With diffusion Monte Carlo on cohesion (with LDA's fixed nodes, against r2SCAN+rVV10), we obtain for α-B (space group R-3m) a diffusion Monte Carlo correction to the cohesive energy of -0.29 eV per atom.
With diffusion Monte Carlo on cohesion (with LDA's fixed nodes, against r2SCAN+rVV10), we obtain for Si2ON2 (space group Cmc21) a diffusion Monte Carlo correction to the cohesive energy of -0.04 eV per atom.
Calculations on trigonal MgY<sub>6</sub>Si<sub>2</sub>S<sub>14</sub> (space group P3) with diffusion Monte Carlo on cohesion (with LDA's fixed nodes, against r2SCAN) yield a diffusion Monte Carlo correction to the cohesive energy of 0.10 eV per atom.
Calculations on Ca2Al2SiO7 (space group P-421m) with diffusion Monte Carlo on cohesion (with LDA's fixed nodes, against r2SCAN) yield a diffusion Monte Carlo correction to the cohesive energy of -0.06 eV per atom.
Calculations on tetragonal CaB<sub>2</sub>C<sub>2</sub> (space group I4/mcm) with diffusion Monte Carlo on cohesion (with LDA's fixed nodes, against r2SCAN+rVV10) yield a diffusion Monte Carlo correction to the cohesive energy of -0.25 eV per atom.
Calculations on orthorhombic AlSiCN (space group Pmn2<sub>1</sub>) with diffusion Monte Carlo on cohesion (with LDA's fixed nodes, against r2SCAN) yield a diffusion Monte Carlo correction to the cohesive energy of 0.04 eV per atom.
With diffusion Monte Carlo on cohesion (with LDA's fixed nodes, against r2SCAN), we obtain for beta-silicon nitride a diffusion Monte Carlo correction to the cohesive energy of 0.09 eV per atom.
Calculations on Cs3Mg2F7 (space group I4/mmm) with diffusion Monte Carlo on cohesion (with LDA's fixed nodes, against r2SCAN) yield a diffusion Monte Carlo correction to the cohesive energy of 0.02 eV per atom.
Calculations on trigonal Mg<sub>2</sub>CaSb<sub>2</sub> (space group P-3m1) with diffusion Monte Carlo on cohesion (with LDA's fixed nodes, against r2SCAN) yield a diffusion Monte Carlo correction to the cohesive energy of -0.12 eV per atom.
Calculations on tetragonal Ba<sub>2</sub>OTe (space group P4/nmm) with diffusion Monte Carlo on cohesion (with LDA's fixed nodes, against r2SCAN) yield a diffusion Monte Carlo correction to the cohesive energy of 0.01 eV per atom.
With diffusion Monte Carlo on cohesion (with LDA's fixed nodes, against r2SCAN), we obtain for hexagonal sodium sulfide (space group P6<sub>3</sub>/mmc) a diffusion Monte Carlo correction to the cohesive energy of 0.02 eV per atom.
With diffusion Monte Carlo on cohesion (with LDA's fixed nodes, against r2SCAN), we obtain for rock-salt BaO (space group Fm-3m) a diffusion Monte Carlo correction to the cohesive energy of -0.19 eV per atom.